First-principles data

Task: estimate the r2SCAN+rVV10 result for the reaction H2 → H* + H* (dissociative adsorption) on bare siloxane-terminated α-quartz SiO2(0001) (1.44 nm² cell).
Answer: ΔE_ZPE for the forward barrier from the adsorbed state 0.21 eV, ZPE(TS) − ZPE(separated reactants) 0.23 eV and ΔE_ZPE for reactant adsorption before reaction 0.02 eV

Q: What does HSE06 ΔSCF on r2SCAN+rVV10 geometries give for an F atom (bonded to N, and to Hf of the surface) of intact adsorbed NF3 on bare monoclinic HfO2(001) (coverage 0.95 per nm²) (remark: not checked against measurements; the surface is metastable, as it has a lower form; at best metastable, as a reacted form is lower; less sure, as electrons probably drifted into a level that the hole pulls down)?
A: The F 1s XPS chemical shift referenced to the F atom bonded to N in the free NF3 molecule is -1.73 eV.